Calculated properties

With HSE06, we obtain for a lead-on-magnesium substitution (Pb(Mg)) in magnesium ruthenium gallium boride (Mg3Ru3Ga2B) in P31m, #157 (sublattice concentration 1/9) an energy of substitution of 1.38 eV.
With PBEsol+DMFT, we obtain for the (11-20) facet of Sr-Pd-Ga compound SrPdGa2 in R-3m, #166 (4.3 Å thick) a max. long-lived d moment (PM state) of 0.014 μB, an instantaneous d-shell moment (maximum over sites) of 0.631 μB and a quasiparticle mass renormalization of 1.004.
Calculations on a phosphorus-on-sulfur substitution (P(S)) in ordered PbS0.25Se0.5Te0.25 in P4/mmm, #123 (sublattice concentration 1/4) with HSE06 yield a calculated max. energy gap near E_F of 0.368 eV and a calculated E_LUMO − E_HOMO of 0.000 eV.
Calculations on the (001) facet of Mg-Pt compound Mg5Pt2 in C2/c, #15 (3.7 Å thick) with r²SCAN+D3(BJ)+SOC yield an electron work function of 2.93 eV.
Calculations on a neutral silicon vacancy (V(Si)) (next to 1 Ge, 4 Si, 3 Ta and 2 Ti) in ordered TiTaGe1.5Si2.5 in C2, #5 (24-atom simulation cell) with PBEsol yield an electronic density of states near the Fermi level (within about 0.4 eV) of 0.412 states/eV per atom.
Calculations on a neutral yttrium vacancy (V(Y)) (next to 3 Pt and 3 Se) in Pt3Y8PSe4 in R-3m, #166 (32-atom simulation cell) with PBEsol yield an average nearest-neighbor outward relaxation at the defect site of -0.381 angstrom and a largest displacement magnitude among host-lattice atoms of 0.671 angstrom.
With r2SCAN, we obtain for the (110) surface of Au7Ag2In2 in C2/m (12.4 Å film) an avg. NN distance r_NN of 2.749 angstrom, a film thickness measured between the outermost atomic centers of 11.13 angstrom and a shortest interatomic distance of 2.668 angstrom.
Calculations on a 2D slab of lithium iridium chloride (Li2IrCl6) in R-3, #148 (2-layer-thick film) with r²SCAN+rVV10 yield an avg. NN distance r_NN of 2.369 angstrom, a geometric thickness (center to center of the outermost atoms) of 8.273 angstrom and an avg. interlayer spacing of 5.616 angstrom.
With LDA, we obtain for LaYBiSc3O9 in Cm (remark: doubtful: it includes the strain energy of another functional's geometry) a mixing enthalpy with respect to Cm LaY2Sc3O9 and Cm LaBi2Sc3O9 of -3.409 meV per atom.
With r2SCAN, we obtain for a neutral sulfur vacancy (V(S)) (3-fold site) in platinum palladium sulfide (Pt4PdS8) in R-3m, #166 (26-atom simulation cell) an average nearest-neighbor outward relaxation at the defect site of 0.019 angstrom and a largest displacement magnitude among host-lattice atoms of 0.035 angstrom.
Calculations on Mo2SSe2Te in Cm with r²SCAN+D3(BJ) yield an electron effective mass of 0.65 m0.
With HSE06, we obtain for a neutral interstitial hydrogen atom (H(i)) in ordered Sr0.5Ca0.5HfO3 in Imm2, #44 (30-atom simulation cell) a calculated max. energy gap near E_F of 5.609 eV and a calculated E_LUMO − E_HOMO of 0.000 eV.